Relaxed structures from a DFT study of these cases:
- MoO2Cl2 adsorbed on a full inhibitor layer of 1,3-diisopropylimidazol-2-ylidene (bound by IiPr → C9H15N2* + ½ H2; 2.0 per nm²) on bare Mo(110)
- the reaction MoO2Cl2 → MoOCl2* + O* at a full inhibitor layer of 1,3-diisopropylimidazol-2-ylidene (bound by IiPr → C9H15N2* + ½ H2; 2.0 per nm²) on bare Mo(110)
- the reaction MoO2Cl2 → MoO2Cl* + Cl* at a full inhibitor layer of 1,3-diisopropylimidazol-2-ylidene (bound by IiPr → C9H15N2* + ½ H2; 2.0 per nm²) on bare Mo(110)
- the reaction [C9H15N2]* + MoO2Cl2 → Cl* + [C9H15N2]MoO2Cl* at a full inhibitor layer of 1,3-diisopropylimidazol-2-ylidene (bound by IiPr → C9H15N2* + ½ H2; 2.0 per nm²) on bare Mo(110)
- the reaction MoO2Cl2 → MoO2Cl* + Cl* at a full inhibitor layer of 1,3-diisopropylimidazol-2-ylidene (bound by IiPr → C9H15N2* + ½ H2; 2.0 per nm²), less one molecule per cell, on bare Mo(110)

They can include metastable forms and reference structures, such as a clean host or a free molecule. Learned potentials proposed many of the starting structures, and made any amorphous part.

A slab (C27Cl2H45Mo89N6O2), relaxed in r2SCAN+rVV10 with the first 44 atoms held:
171
Lattice="12.9631 0 0 -6.1003 11.8623 0 0 0 27.5" pbc="T T F"
Mo 6.482 0 6
Mo 9.15 0.539 6
Mo 11.819 1.078 6
Mo 1.525 1.618 6
Mo 4.194 2.157 6
Mo 6.863 2.696 6
Mo 9.532 3.235 6
Mo -0.762 3.774 6
Mo 1.906 4.314 6
Mo 4.575 4.853 6
Mo 7.244 5.392 6
Mo -3.05 5.931 6
Mo -0.381 6.47 6
Mo 2.288 7.01 6
Mo 4.957 7.549 6
Mo 7.625 8.088 6
Mo -2.669 8.627 6
Mo 0 9.166 6
Mo 2.669 9.706 6
Mo 5.338 10.245 6
Mo -4.957 10.784 6
Mo -2.288 11.323 6
Mo 0 0 8.223
Mo 2.669 0.539 8.223
Mo 5.338 1.078 8.223
Mo 8.007 1.618 8.223
Mo 10.676 2.157 8.223
Mo 0.381 2.696 8.223
Mo 3.05 3.235 8.223
Mo 5.719 3.774 8.223
Mo 8.388 4.314 8.223
Mo -1.906 4.853 8.223
Mo 0.763 5.392 8.223
Mo 3.431 5.931 8.223
Mo 6.1 6.47 8.223
Mo 8.769 7.01 8.223
Mo -1.525 7.549 8.223
Mo 1.144 8.088 8.223
Mo 3.813 8.627 8.223
Mo 6.482 9.166 8.223
Mo -3.813 9.706 8.223
Mo -1.144 10.245 8.223
Mo 1.525 10.784 8.223
Mo 4.194 11.323 8.223
Mo 1.508 1.634 10.443
Mo 4.595 4.841 10.393
Mo -0.353 6.444 10.438
Mo 4.974 7.541 10.442
Mo 7.632 8.123 10.413
Mo -2.694 8.681 10.382
Mo 0.001 9.191 10.428
Mo -4.96 10.8 10.448
Mo 0.387 11.857 10.421
Mo 9.157 0.502 10.459
Mo 11.782 1.07 10.452
Mo 4.188 2.16 10.457
Mo 6.878 2.676 10.474
Mo 9.523 3.255 10.507
Mo -0.739 3.8 10.488
Mo 1.936 4.32 10.466
Mo 7.246 5.393 10.482
Mo 9.903 5.934 10.471
Mo 2.254 6.985 10.478
Mo 2.685 9.687 10.467
Mo 5.337 10.254 10.48
Mo -2.281 11.343 10.465
Mo -1.515 7.688 12.441
Mo 0.039 0.003 12.576
Mo 10.733 2.108 12.589
Mo 0.411 2.723 12.559
Mo 3.009 3.258 12.566
Mo 5.707 3.754 12.596
Mo 3.52 5.925 12.552
Mo 6.183 6.463 12.557
Mo 8.799 7.046 12.627
Mo 6.409 9.116 12.64
Mo -3.818 9.71 12.625
Mo 1.546 10.765 12.606
Mo 2.674 0.577 12.694
Mo 5.313 1.04 12.693
Mo 7.893 1.66 12.685
Mo 1.192 8.026 12.656
Mo 3.9 8.559 12.656
Mo -1.074 10.265 12.683
Mo 8.443 4.301 12.755
Mo -1.846 4.87 12.783
Mo 4.092 11.334 12.796
Mo 0.734 5.318 13.007
O 9.527 5.66 13.843
C 7.272 10.203 14.241
C 7.238 2.945 14.343
H 11.2 1.774 14.473
O -0.798 5.193 14.451
C 3.583 7.077 14.531
C 10.832 0.695 14.605
C -3.681 11.241 14.647
C 1.379 0.394 14.671
C 3.111 5.662 14.653
C 1.242 7.068 14.737
Mo -0.768 7.192 14.687
N 2.393 7.937 14.674
N -4.331 9.951 14.701
C 2.465 10.471 14.671
H 1.364 10.715 14.675
N 6.986 11.566 14.654
N 5.917 3.425 14.805
C 5.212 1.095 14.902
N 8.157 3.795 15.048
N 1.712 5.699 14.989
H 3.954 2.803 15.101
Cl -0.906 9.744 15.101
H 9.957 0.812 15.241
H 9.872 2.692 15.168
H 4.418 7.395 15.156
H 7.586 7.547 15.241
H 6.181 0.745 15.278
H 1.432 1.273 15.298
H 3.665 4.978 15.278
H -2.811 11.308 15.271
H 2.861 11.26 15.304
H 4.484 0.442 15.367
C 4.947 2.471 15.444
C 11.949 0.158 15.497
H 0.5 3.298 15.474
C 6.145 4.632 15.521
C 2.625 9.191 15.488
C 7.453 4.822 15.683
H 3.683 9.112 15.726
H -3.168 8.615 15.779
C 9.23 3.174 15.888
H 5.335 5.228 15.903
C -4.101 9.144 15.949
H 5.234 10.01 15.866
H 2.194 3.153 16.004
H 10.353 5.015 15.98
H 12.37 0.975 16.099
C 1.223 3.597 16.238
H 7.98 5.615 16.176
C 7.766 8.124 16.152
H 8.05 1.396 16.341
C 1.305 5.106 16.312
H 6.822 8.583 16.447
C 5.405 10.919 16.439
H 0.307 5.493 16.504
C 10.044 4.207 16.629
H 0.865 8.813 16.738
C 1.874 9.208 16.821
C 8.636 2.161 16.854
C 4.978 2.51 16.971
H 10.95 3.728 17.01
Cl -1.569 7.177 16.984
H 8.094 7.456 16.951
H 4.484 11.206 16.95
H 0.901 3.206 17.207
C -3.929 10.019 17.188
H 1.799 10.237 17.177
H -2.967 10.531 17.192
H 6.165 10.712 17.193
H 4.185 1.853 17.335
H -4.724 10.762 17.278
H 9.444 1.674 17.405
H 5.925 2.129 17.351
H 4.808 3.503 17.39
H 3.198 5.097 17.401
C 2.217 5.576 17.435
H 2.352 6.654 17.405
H 9.51 4.622 17.488
H 7.999 2.667 17.584
H 2.41 8.636 17.58
H -3.957 9.378 18.07
H 1.757 5.325 18.393

A slab (C27Cl2H45Mo89N6O2, net moment 1.1 μB), relaxed in r2SCAN+rVV10 with the first 44 atoms held:
171
Lattice="12.9631 0 0 -6.1003 11.8623 0 0 0 27.5" pbc="T T F"
Mo 6.482 0 6
Mo 9.15 0.539 6
Mo 11.819 1.078 6
Mo 1.525 1.618 6
Mo 4.194 2.157 6
Mo 6.863 2.696 6
Mo 9.532 3.235 6
Mo -0.762 3.774 6
Mo 1.906 4.314 6
Mo 4.575 4.853 6
Mo 7.244 5.392 6
Mo -3.05 5.931 6
Mo -0.381 6.47 6
Mo 2.288 7.01 6
Mo 4.957 7.549 6
Mo 7.625 8.088 6
Mo -2.669 8.627 6
Mo 0 9.166 6
Mo 2.669 9.706 6
Mo 5.338 10.245 6
Mo -4.957 10.784 6
Mo -2.288 11.323 6
Mo 0 0 8.223
Mo 2.669 0.539 8.223
Mo 5.338 1.078 8.223
Mo 8.007 1.618 8.223
Mo 10.676 2.157 8.223
Mo 0.381 2.696 8.223
Mo 3.05 3.235 8.223
Mo 5.719 3.774 8.223
Mo 8.388 4.314 8.223
Mo -1.906 4.853 8.223
Mo 0.763 5.392 8.223
Mo 3.431 5.931 8.223
Mo 6.1 6.47 8.223
Mo 8.769 7.01 8.223
Mo -1.525 7.549 8.223
Mo 1.144 8.088 8.223
Mo 3.813 8.627 8.223
Mo 6.482 9.166 8.223
Mo -3.813 9.706 8.223
Mo -1.144 10.245 8.223
Mo 1.525 10.784 8.223
Mo 4.194 11.323 8.223
Mo 1.509 1.635 10.44
Mo 4.595 4.843 10.392
Mo -0.353 6.438 10.45
Mo 4.975 7.544 10.443
Mo 7.633 8.124 10.414
Mo -2.691 8.677 10.386
Mo 0 9.19 10.43
Mo -4.958 10.8 10.448
Mo 0.386 11.855 10.423
Mo 9.158 0.505 10.462
Mo 11.782 1.073 10.454
Mo 4.191 2.159 10.456
Mo 6.877 2.674 10.474
Mo 9.52 3.256 10.505
Mo -0.74 3.8 10.482
Mo 1.939 4.324 10.462
Mo 7.245 5.394 10.48
Mo 9.904 5.93 10.467
Mo 2.256 6.986 10.476
Mo 2.683 9.687 10.468
Mo 5.338 10.258 10.48
Mo -2.278 11.34 10.472
Mo -1.521 7.694 12.437
Mo 0.035 0.011 12.574
Mo 10.743 2.128 12.585
Mo 0.425 2.74 12.562
Mo 3.015 3.258 12.56
Mo 5.702 3.761 12.592
Mo 3.517 5.929 12.555
Mo 6.182 6.468 12.556
Mo 8.791 7.051 12.627
Mo 6.407 9.124 12.644
Mo -3.824 9.712 12.634
Mo 1.547 10.767 12.602
Mo 2.677 0.577 12.692
Mo 5.312 1.043 12.699
Mo 7.887 1.67 12.689
Mo 8.432 4.303 12.74
Mo 1.195 8.022 12.659
Mo 3.905 8.561 12.653
Mo -1.072 10.253 12.697
Mo -1.848 4.868 12.781
Mo 4.086 11.341 12.796
Mo 0.732 5.304 12.984
O 9.529 5.658 13.825
C 7.257 10.223 14.243
C 7.234 2.965 14.346
O -0.793 5.347 14.425
H 11.183 1.797 14.468
C 3.579 7.09 14.535
C 10.817 0.716 14.598
C -3.694 11.264 14.648
C 1.363 0.417 14.664
C 3.089 5.681 14.651
C 1.248 7.114 14.748
Mo -0.767 7.347 14.745
N 2.399 7.962 14.684
N -4.346 9.974 14.706
C 2.467 10.495 14.668
H 1.363 10.723 14.669
N 6.97 11.588 14.652
N 5.911 3.454 14.796
C 5.195 1.13 14.905
N 1.683 5.735 14.978
H 3.945 2.843 15.093
N 8.15 3.815 15.053
H 9.941 0.834 15.233
H 9.859 2.706 15.169
H 4.416 7.399 15.163
Cl -0.897 9.84 15.169
H 6.155 0.771 15.295
H 1.416 1.298 15.287
H 3.627 4.991 15.285
H 7.575 7.574 15.251
H -2.832 11.335 15.281
H 2.847 11.291 15.304
H 4.452 0.49 15.364
C 4.937 2.51 15.439
C 11.935 0.186 15.493
H 0.477 3.331 15.452
C 6.139 4.668 15.501
C 2.644 9.22 15.488
C 7.448 4.851 15.674
H 3.707 9.142 15.704
H -3.187 8.654 15.805
C 9.226 3.201 15.889
H 10.374 5.031 15.949
H 5.328 5.27 15.871
H 5.237 10.038 15.887
H 2.166 3.191 15.996
C -4.124 9.179 15.963
H 12.358 1.008 16.088
C 1.192 3.633 16.224
H 7.977 5.644 16.166
C 7.749 8.153 16.163
C 1.266 5.141 16.3
H 8.042 1.434 16.366
C 5.394 10.957 16.448
H 0.264 5.522 16.482
H 6.801 8.607 16.455
C 10.054 4.237 16.612
H 0.915 8.828 16.779
C 1.921 9.239 16.836
C 8.636 2.199 16.87
H 4.467 11.241 16.948
C 4.966 2.56 16.966
H 10.953 3.752 17.002
Cl -1.614 7.23 17.023
H 8.079 7.487 16.963
H 0.862 3.238 17.188
C -3.964 10.063 17.196
H 1.837 10.27 17.183
H -3 10.571 17.209
H 6.15 10.766 17.21
H 4.18 1.897 17.335
H 5.918 2.194 17.349
H -4.757 10.81 17.27
H 9.447 1.711 17.416
H 4.784 3.556 17.377
H 3.158 5.167 17.393
C 2.163 5.616 17.432
H 2.265 6.699 17.42
H 9.527 4.674 17.463
H 8.008 2.713 17.602
H 2.483 8.682 17.588
H -4.007 9.43 18.084
H 1.709 5.337 18.385

A slab (C27Cl2H45Mo89N6O2), relaxed in r2SCAN+rVV10 with the first 44 atoms held:
171
Lattice="12.9631 0 0 -6.1003 11.8623 0 0 0 27.5" pbc="T T F"
Mo 6.482 0 6
Mo 9.15 0.539 6
Mo 11.819 1.078 6
Mo 1.525 1.618 6
Mo 4.194 2.157 6
Mo 6.863 2.696 6
Mo 9.532 3.235 6
Mo -0.762 3.774 6
Mo 1.906 4.314 6
Mo 4.575 4.853 6
Mo 7.244 5.392 6
Mo -3.05 5.931 6
Mo -0.381 6.47 6
Mo 2.288 7.01 6
Mo 4.957 7.549 6
Mo 7.625 8.088 6
Mo -2.669 8.627 6
Mo 0 9.166 6
Mo 2.669 9.706 6
Mo 5.338 10.245 6
Mo -4.957 10.784 6
Mo -2.288 11.323 6
Mo 0 0 8.223
Mo 2.669 0.539 8.223
Mo 5.338 1.078 8.223
Mo 8.007 1.618 8.223
Mo 10.676 2.157 8.223
Mo 0.381 2.696 8.223
Mo 3.05 3.235 8.223
Mo 5.719 3.774 8.223
Mo 8.388 4.314 8.223
Mo -1.906 4.853 8.223
Mo 0.763 5.392 8.223
Mo 3.431 5.931 8.223
Mo 6.1 6.47 8.223
Mo 8.769 7.01 8.223
Mo -1.525 7.549 8.223
Mo 1.144 8.088 8.223
Mo 3.813 8.627 8.223
Mo 6.482 9.166 8.223
Mo -3.813 9.706 8.223
Mo -1.144 10.245 8.223
Mo 1.525 10.784 8.223
Mo 4.194 11.323 8.223
Mo 9.147 0.522 10.42
Mo 4.177 2.152 10.449
Mo 9.515 3.205 10.432
Mo 1.927 4.306 10.404
Mo 4.575 4.882 10.4
Mo 2.3 6.999 10.42
Mo 4.96 7.556 10.445
Mo -0.025 9.187 10.442
Mo 2.706 9.721 10.442
Mo 6.497 0.005 10.451
Mo 11.782 1.047 10.507
Mo 1.48 1.578 10.468
Mo 6.856 2.682 10.468
Mo -0.763 3.773 10.451
Mo 7.227 5.405 10.454
Mo -3.045 5.939 10.485
Mo -0.371 6.47 10.458
Mo 7.64 8.078 10.483
Mo -2.667 8.619 10.455
Mo 5.367 10.269 10.508
Mo -4.966 10.776 10.516
Mo -2.293 11.319 10.457
Mo 0.43 2.77 12.532
Mo 2.997 3.233 12.527
Mo -1.893 4.848 12.542
Mo 1.14 8.126 12.461
Mo 10.629 2.096 12.589
Mo 5.62 3.765 12.564
Mo 8.479 4.317 12.628
Mo 3.332 5.988 12.607
Mo 8.778 6.976 12.63
Mo 3.846 8.578 12.631
Mo -1.092 10.237 12.616
Mo 1.462 10.855 12.634
Mo 2.621 0.548 12.669
Mo 5.235 1.104 12.726
Mo 7.882 1.697 12.685
Mo 0.763 5.332 12.697
Mo 6.138 6.377 12.699
Mo -1.437 7.459 12.735
Mo 6.396 9.055 12.664
Mo -3.76 9.679 12.656
Mo 4.045 11.283 12.744
Mo 6.881 11.824 13.178
C 7.255 3.123 14.239
C 0.181 7.151 14.301
C 7.152 9.961 14.404
Cl -0.739 2.084 14.545
C 2.563 7.379 14.517
N 5.932 3.656 14.621
C 7.483 5.42 14.643
C 2.206 5.94 14.583
N 1.273 8.077 14.556
C 0.347 10.378 14.569
C 1.718 0.287 14.658
H 2.339 1.202 14.746
N 8.177 4.145 14.705
C 6.027 5.116 14.658
N 0.746 5.851 14.739
H -0.723 10.093 14.743
C -3.607 10.914 14.723
N -4.392 9.717 14.753
C 5.049 1.44 14.947
H 3.939 3.284 15.006
H -3.77 7.738 14.997
C 4.036 11.431 14.955
H 10.247 0.653 15.085
H 2.25 9.714 15.142
H 0.452 11.314 15.121
N 6.496 10.921 15.186
H 2.753 5.308 15.27
H 7.871 6.167 15.315
H 3.241 7.729 15.288
H 4.944 8.636 15.321
C 1.226 9.362 15.275
H -2.693 10.873 15.301
H 4.264 0.867 15.447
H 5.997 1.091 15.374
C 4.904 2.885 15.377
H 9.822 3.095 15.366
H 5.391 5.579 15.41
H 3.072 11.244 15.439
H -2.693 5.601 15.543
H 1.502 3.46 15.633
H -0.719 4.695 15.609
C -4.035 8.57 15.677
C 9.107 3.783 15.824
C 5.124 10.741 15.765
H 6.908 7.862 15.943
H -1.921 8.977 15.902
C 0.203 5.166 15.954
C 4.802 9.319 16.166
C 9.834 4.998 16.347
C 1.146 4.096 16.443
C 7.765 8.151 16.546
C -2.809 8.85 16.521
H 3.768 9.284 16.507
Mo 0.66 0.385 16.625
H 7.88 2.173 16.586
H 5.183 11.285 16.721
H -0.798 6.909 16.755
C 0.974 9.262 16.774
C 4.935 3.099 16.885
C 8.384 3.069 16.95
H 9.169 5.624 16.944
O 1.966 1.435 16.982
H 2.007 4.52 16.966
H -2.331 4.656 17.004
H -0.047 8.961 17.003
H 5.427 8.99 16.991
C -0.093 6.144 17.07
H 0.618 3.467 17.155
H 4.999 4.158 17.154
H 8.07 7.302 17.162
H -2.641 7.981 17.159
H 7.484 8.959 17.216
H -2.956 9.718 17.166
H 1.141 10.248 17.213
H 5.769 2.569 17.342
H 4.008 2.694 17.294
H 1.664 8.565 17.253
H 7.652 3.728 17.422
H 0.827 6.622 17.407
O -5.121 10.927 17.643
Cl 11.892 1.588 17.705
H 9.116 2.77 17.702
H -0.511 5.602 17.921

A slab (C18Cl2H30Mo89N4O2), relaxed in r2SCAN+rVV10 with the first 44 atoms held:
145
Lattice="12.9631 0 0 -6.1003 11.8623 0 0 0 25" pbc="T T F"
Mo 6.482 0 6
Mo 9.15 0.539 6
Mo 11.819 1.078 6
Mo 1.525 1.618 6
Mo 4.194 2.157 6
Mo 6.863 2.696 6
Mo 9.532 3.235 6
Mo -0.762 3.774 6
Mo 1.906 4.314 6
Mo 4.575 4.853 6
Mo 7.244 5.392 6
Mo -3.05 5.931 6
Mo -0.381 6.47 6
Mo 2.288 7.01 6
Mo 4.957 7.549 6
Mo 7.625 8.088 6
Mo -2.669 8.627 6
Mo 0 9.166 6
Mo 2.669 9.706 6
Mo 5.338 10.245 6
Mo -4.957 10.784 6
Mo -2.288 11.323 6
Mo 0 0 8.223
Mo 2.669 0.539 8.223
Mo 5.338 1.078 8.223
Mo 8.007 1.618 8.223
Mo 10.676 2.157 8.223
Mo 0.381 2.696 8.223
Mo 3.05 3.235 8.223
Mo 5.719 3.774 8.223
Mo 8.388 4.314 8.223
Mo -1.906 4.853 8.223
Mo 0.763 5.392 8.223
Mo 3.431 5.931 8.223
Mo 6.1 6.47 8.223
Mo 8.769 7.01 8.223
Mo -1.525 7.549 8.223
Mo 1.144 8.088 8.223
Mo 3.813 8.627 8.223
Mo 6.482 9.166 8.223
Mo -3.813 9.706 8.223
Mo -1.144 10.245 8.223
Mo 1.525 10.784 8.223
Mo 4.194 11.323 8.223
Mo 6.476 0.028 10.427
Mo 1.512 1.622 10.438
Mo 1.925 4.307 10.42
Mo 4.566 4.882 10.395
Mo 2.289 6.994 10.427
Mo 4.962 7.569 10.437
Mo -2.666 8.615 10.425
Mo 2.687 9.712 10.443
Mo -4.94 10.775 10.449
Mo 9.146 0.523 10.485
Mo 11.794 1.06 10.458
Mo 4.172 2.154 10.461
Mo 6.861 2.684 10.481
Mo 9.525 3.244 10.466
Mo -0.756 3.776 10.469
Mo 7.241 5.409 10.465
Mo 9.917 5.918 10.501
Mo -0.371 6.479 10.491
Mo 7.632 8.09 10.476
Mo -0.016 9.195 10.458
Mo 5.353 10.246 10.467
Mo -2.271 11.32 10.479
Mo 5.636 3.835 12.465
Mo 1.15 8.182 12.531
Mo -1.111 10.248 12.544
Mo 7.951 1.633 12.629
Mo 10.757 2.105 12.631
Mo 0.424 2.711 12.559
Mo 3.037 3.216 12.59
Mo -1.958 4.757 12.607
Mo 3.365 5.999 12.61
Mo 8.859 7.017 12.578
Mo 3.843 8.601 12.602
Mo -6.029 11.835 12.598
Mo 2.67 0.543 12.707
Mo 0.781 5.311 12.691
Mo 6.1 6.462 12.658
Mo -1.438 7.478 12.748
Mo 6.403 9.071 12.665
Mo -3.778 9.685 12.669
Mo 1.539 10.825 12.702
Mo 4.16 11.346 12.689
Mo 5.317 1.127 12.821
Mo 8.432 4.302 12.805
O 6.652 4.88 13.971
C 0.15 7.085 14.285
C 7.329 10.126 14.267
C 2.501 7.377 14.531
C 10.755 0.583 14.621
C 2.177 5.913 14.594
N 1.202 8.046 14.605
C 1.37 0.345 14.713
H 10.874 1.708 14.674
N 0.717 5.791 14.729
N -4.262 9.906 14.732
C -3.646 11.226 14.704
N 6.99 11.478 14.672
Mo 5.742 3.148 14.851
C 1.803 10.415 14.913
Cl 8.233 2.693 14.997
H 8.196 7.215 14.993
H -0.947 9.805 14.984
H 2.876 10.262 15.078
H 9.813 0.442 15.163
H 0.143 3.158 15.155
H 2.749 5.259 15.248
Cl 5.419 0.84 15.337
H 1.398 1.231 15.334
H 3.219 7.773 15.252
H -2.774 11.359 15.326
C 11.885 0.003 15.486
C 1.075 9.221 15.521
H 1.537 11.316 15.475
O 4.358 3.771 15.627
H 4.987 9.868 15.638
H -2.909 8.684 15.691
H -0.942 5.242 15.787
C 0.14 5.158 15.945
C 8.138 7.793 15.926
C -3.932 9.014 15.893
C -0.371 9.484 15.866
C 0.525 3.695 16.033
H 1.61 3.563 16.088
H 7.09 8.056 16.073
H 12.271 0.767 16.173
H -0.859 8.589 16.251
C 5.302 10.677 16.302
H 1.57 8.903 16.455
H -0.418 10.279 16.609
H 8.463 7.134 16.733
H 0.076 3.253 16.925
H 4.453 10.983 16.915
H 6.083 10.29 16.956
H 0.273 6.977 17.122
C 0.55 5.925 17.194
C -3.968 9.768 17.218
H -3.224 10.564 17.26
H 1.629 5.857 17.354
H -4.949 10.208 17.4
H -3.758 9.071 18.031
H 0.054 5.502 18.069

A slab (C18Cl2H30Mo89N4O2), relaxed in r2SCAN+rVV10 with the first 44 atoms held:
145
Lattice="12.9631 0 0 -6.1003 11.8623 0 0 0 25" pbc="T T F"
Mo 6.482 0 6
Mo 9.15 0.539 6
Mo 11.819 1.078 6
Mo 1.525 1.618 6
Mo 4.194 2.157 6
Mo 6.863 2.696 6
Mo 9.532 3.235 6
Mo -0.762 3.774 6
Mo 1.906 4.314 6
Mo 4.575 4.853 6
Mo 7.244 5.392 6
Mo -3.05 5.931 6
Mo -0.381 6.47 6
Mo 2.288 7.01 6
Mo 4.957 7.549 6
Mo 7.625 8.088 6
Mo -2.669 8.627 6
Mo 0 9.166 6
Mo 2.669 9.706 6
Mo 5.338 10.245 6
Mo -4.957 10.784 6
Mo -2.288 11.323 6
Mo 0 0 8.223
Mo 2.669 0.539 8.223
Mo 5.338 1.078 8.223
Mo 8.007 1.618 8.223
Mo 10.676 2.157 8.223
Mo 0.381 2.696 8.223
Mo 3.05 3.235 8.223
Mo 5.719 3.774 8.223
Mo 8.388 4.314 8.223
Mo -1.906 4.853 8.223
Mo 0.763 5.392 8.223
Mo 3.431 5.931 8.223
Mo 6.1 6.47 8.223
Mo 8.769 7.01 8.223
Mo -1.525 7.549 8.223
Mo 1.144 8.088 8.223
Mo 3.813 8.627 8.223
Mo 6.482 9.166 8.223
Mo -3.813 9.706 8.223
Mo -1.144 10.245 8.223
Mo 1.525 10.784 8.223
Mo 4.194 11.323 8.223
Mo 6.47 0.021 10.414
Mo 1.515 1.641 10.45
Mo 6.937 2.674 10.417
Mo 9.545 3.242 10.433
Mo 1.93 4.316 10.446
Mo 4.542 4.883 10.416
Mo 2.271 6.98 10.443
Mo -2.676 8.615 10.429
Mo -0.017 9.187 10.447
Mo 9.171 0.517 10.483
Mo 11.797 1.066 10.453
Mo 4.161 2.135 10.451
Mo -0.756 3.784 10.481
Mo 7.232 5.386 10.473
Mo 9.897 5.911 10.5
Mo -0.372 6.48 10.488
Mo 4.945 7.552 10.469
Mo 7.632 8.09 10.466
Mo 2.683 9.705 10.451
Mo 5.357 10.25 10.454
Mo -4.945 10.784 10.452
Mo -2.286 11.311 10.456
Mo 5.679 3.723 12.399
Mo -1.097 10.257 12.54
Mo 0.051 0.008 12.597
Mo 5.353 1.019 12.623
Mo 7.981 1.668 12.567
Mo 0.419 2.732 12.564
Mo -1.975 4.788 12.59
Mo 8.77 7.025 12.586
Mo 1.137 8.163 12.559
Mo 3.824 8.663 12.567
Mo 2.707 0.545 12.707
Mo 10.693 2.147 12.652
Mo 3.056 3.172 12.713
Mo 0.779 5.318 12.741
Mo 3.403 5.941 12.749
Mo 6.047 6.552 12.67
Mo -1.489 7.489 12.713
Mo 6.401 9.132 12.661
Mo -3.802 9.704 12.663
Mo 1.551 10.79 12.671
Mo 4.158 11.381 12.694
Mo 8.381 4.377 12.948
C 0.017 7.202 14.296
C 7.307 10.194 14.275
O 4.923 6.062 14.363
C 10.698 0.641 14.634
Mo 5.859 4.377 14.585
C 2.342 7.451 14.553
N 1.076 8.144 14.642
C 1.317 0.425 14.705
H 10.783 1.769 14.701
C 2.011 6 14.673
N -4.278 9.993 14.735
C -3.678 11.327 14.718
N 6.949 11.544 14.675
Cl 6.567 1.699 14.772
O 7.742 4.472 14.771
N 0.551 5.897 14.753
H -0.915 10.156 14.862
C 1.859 10.452 14.883
H 8.301 7.253 14.968
H 2.91 10.221 15.087
H 9.756 0.474 15.171
H -0.015 3.287 15.223
H 3.139 7.863 15.174
H 1.332 1.333 15.295
Cl 3.728 3.248 15.291
H 2.544 5.378 15.382
H 1.649 11.391 15.405
H -2.822 11.477 15.364
C 11.84 0.067 15.492
C 1.006 9.359 15.507
H -1.182 5.396 15.701
H -2.914 8.797 15.701
H 4.986 9.916 15.65
C -0.413 9.792 15.774
C -0.116 5.308 15.948
C 8.164 7.842 15.886
C -3.948 9.094 15.89
H 7.099 8.065 15.968
C 0.233 3.847 16.133
H 12.227 0.834 16.174
H -1.015 8.983 16.184
C 5.272 10.738 16.311
H 1.291 3.706 16.36
H 1.427 9.037 16.476
H -0.393 10.629 16.475
H 8.468 7.199 16.713
H 4.409 11.029 16.912
H -0.358 3.438 16.957
H 6.052 10.375 16.978
H -0.092 7.172 17.057
C 0.196 6.129 17.19
C -4.029 9.819 17.229
H -3.354 10.673 17.279
H 1.263 6.087 17.424
H -5.04 10.17 17.433
H -0.351 5.731 18.046
H -3.75 9.126 18.025
